Computed values

HCOOH adsorbed on a free monolayer of WSe2 (coverage 0.66 per nm², intact) was studied in r2SCAN+rVV10 (remark: not checked against measurements), where its binding energy to the surface (negative if bound) equals -0.25 eV.

The reaction [C2H5S]* + HfCp(NMe2)3 → NMe2* + [C2H5S]Hf(C5H5)(NMe2)2 (HfCp(NMe2)3 = (cyclopentadienyl)tris(dimethylamido)hafnium) at a full inhibitor layer of ethanethiol (bound by EtSH + OH* → C2H5S* + H2O; 3.3 per nm²), less one molecule per cell, on amorphous HfO2 with 6.7 OH per nm² (1.19 nm² cell, gas at 10 Pa) was studied in transition-state theory on HSE06-D3(BJ)//r2SCAN+rVV10 (remark: not checked against measurements; one patch of a glass that a learned potential made; the separated products may be too high; with estimated vibrations), where its Arrhenius desorption energy E_des of the gaseous product, T = 250 °C equals 1.32 eV and its log10 of the first-order rate constant for desorption of the gaseous product in s⁻¹ at 250 °C equals 10.6.

Within HSE06 ΔSCF on r2SCAN+rVV10 geometries, a surface O atom (bonded to 2 Ga, and to B of the adsorbate; 0.3 Å below the adsorbate-free surface's top heavy atom) beside intact adsorbed BF3 on InGaZnO4 (amorphous, bare surface) (0.86 nm⁻² coverage) (remark: its lab check passed, but had no case like this; one small patch, and a learned potential made the glass) is found to have a binding energy Eb of the oxygen 1s level with respect to the vacuum level of the surface without adsorbates (calibrated to one measured line) of 537.92 eV and an O 1s BE shift from the substrate signal of 1.88 eV.

Within BEEF-vdW on rev-vdW-DF2 geometries, an ordered monolayer of the thiol C8H18S (R-SH → RS* + ½ H2, R = octyl) on pristine Au(111) (areal density 4.58 nm⁻², 1-molecule supercell) (remark: not checked against measurements; without the herringbone reconstruction) is found to have a work function of the bare surface of 5.34 eV.

Within a collision-limit estimate on r2SCAN-D4//PBE0-D3(BJ), the gas-phase reaction GaCl(OiPr)2 → GaCl(OiPr) + OiPr (remark: not checked against measurements) is found to have a log10 of an upper bound on the high-pressure rate constant in s⁻¹ at 200 °C of -18.0, a log10 of an upper bound on the high-pressure rate constant in s⁻¹ at 300 °C of -11.3 and a log10 of an upper bound on the high-pressure rate constant in s⁻¹ at 400 °C of -6.7.

Within RPBE on r2SCAN geometries, a neutral Al vacancy in Ti2AlN (P63/mmc) (remark: not checked against measurements) is found to have an E_form vs. elemental bulk Al of 2.94 eV.

Within rev-vdW-DF2, the reaction SiH3N(CH3)2* → N(CH3)2* + SiH3* on W(110) (remark: this method missed its lab check; it probably has a faster way to split) is found to have a forward barrier Ea,fwd, referenced to the adsorbed reactant of 0.47 eV and an ETS − E(gas-phase reactant) of -2.81 eV.

Within r2SCAN-D4//ωB97X-D3(BJ), the gas-phase dissociative ionization e⁻ + TiCl4(AsH3) → TiCl4⁺ + AsH3 + 2 e⁻ (remark: not checked against measurements) is found to have a 0 K thermochemical limit for the reaction of 11.13 eV.

Within PBE0-D3(BJ), gaseous [Ca(NEt2)2]2 is found to have a dipole moment of the molecule, μ of 7.60 D, a HOMO level of -4.19 eV, a theoretical H-L gap of 3.01 eV, a ZPVE of 1445.4 kJ mol⁻¹, a molar entropy under standard conditions of pressure, 298 K of 828 J/(mol K) and a harmonic frequency of the mode with the highest IR intensity of 2879 cm^-1.

CHCCHCHCHC on the Si-terminated IrSi(011) surface (axes b < a < c) was studied in rev-vdW-DF2 (remark: this method missed its lab check), where its formation energy referenced to gas-phase CH4 and H2 equals 7.74 eV.

Within r²SCAN, interstitial C at the asymmetric 52.2° grain boundary (3 -4 0)/(2 -11 10) (Σ75) in CsCl-type NiAl (site ranked 1 of 108 from the most stable by a learned potential, 0.81 solute atoms per nm²) (remark: may depend on the cell's size) is found to have a d_min(C-Ni) of 1.91 Å and a V_Voronoi(C solute) of 8.5 Å³.

The etch step (*Si)(*SiF)2SiF + H(g) → (*SiF)2SiHF + *Si• (H• breaking the Si-Si back bond) on (110)-oriented silicon in which every top surface atom carries one F atom (periodic slab with a lateral area of 1.25 nm²) was studied in r2SCAN+rVV10, where its Si–H distance of the newly created bond at the product geometry equals 1.49 Å.